Calculated properties

1. α-cristobalite SiO2(101) with a single-silanol density of 4.9 nm⁻², band of the bend of OH bonded to Si (mixed with the Si-O stretch of OH bonded to Si; motion of the slab's own bonds; the lower in wavenumber of 2 such; 4 modes per cell) at the reacting site after the step O-MoOCl3* + H2O → O-MoOCl2(OH)* + HCl (earlier: MoOCl4 binds at O-H and loses Cl as HCl), A_cell = 1.6 nm²: r2SCAN+rVV10 (remark: the product may have lower forms) band composition (share of the assigned motion) 55 %
2. β-phase Si3N4 (0001) surface with areal densities of 6.0 NH2/nm² and 6.0 NH/nm², band of the antisymmetric deformation of CH3 bonded to C (mixed with the scissor of CH2 bonded to C and N; 2 modes per cell) at the reacting site after the step N-Hf(NH2)(NEtMe)2* + NH3 → N-Hf(NH2)2(NEtMe)* + HNEtMe (earlier: Hf(NEtMe)4 binds at N-H and loses NEtMe as HNEtMe, then NH3 replaces the grafted group's NEtMe with NH2, releasing HNEtMe), A_cell = 1.5 nm²: r2SCAN+rVV10 (remark: the product may have lower forms) band composition (share of the assigned motion) 71 %
3. aminated monoclinic HfO2(001) covered with bridging NH2 (3.8 per nm²) and bridging OH (3.8 per nm²), band of the symmetric Hf-N stretch of NH bonded to two Hf and Mo (mixed with the antisymmetric Hf-O stretch of O bonded to two Hf and Mo; one mode per cell) at the reacting site after the step N-H* + MoO2Cl2 → N-MoO2Cl* + HCl, A_cell = 1.1 nm²: r2SCAN+rVV10 (remark: the product may have lower forms; less sure, as it couples to atoms that were held) band composition (share of the assigned motion) 33 %